{"formula": "NbPt₃", "sg": "Pm3̄m, #221", "case": "+1.5% uniaxial strain along [001]", "xc": "SOGGA", "calculated band gap [eV]": 0.0}
{"formula": "Mg₃Ti₅", "sg": "Cmmm, #65", "xc": "HISS+SOC", "calculated band gap [eV]": 0.0}